How well do first-principles methods describe CsCl-type MnHg?

Formation energy
- calculated, PET-OMat-S (machine-learned potential): 0.311 eV/atom
- calculated, PBEsol: 0.275 eV/atom
- calculated, r²SCAN: 0.041 eV/atom
- calculated, RPBE: -0.07 eV/atom
- calculated, MACE-MPA-0 (machine-learned potential): 0.288 eV/atom
- calculated, revTPSS: 0.163 eV/atom
- calculated, PBE: 0.279 eV/atom
- lab: -1 kcal/mol, or -0.0217 eV/atom (formation enthalpy)